1. ZnCd3Se2Te2 in P3m1: PBE formation energy -0.50 eV atom⁻¹
2. Pb2BiNbO6 in P4/mmm: r2SCAN (remark: doubtful: it includes the strain energy of another functional's geometry) formation energy -1.57 eV atom⁻¹